crystal  symmetry  functional  remark  D(E) averaged from about 0.2 eV below to about 0.2 eV above EF [states/eV per atom]
CaTl2Bi2  Cmcm  DFT-LDA  doubtful  0.436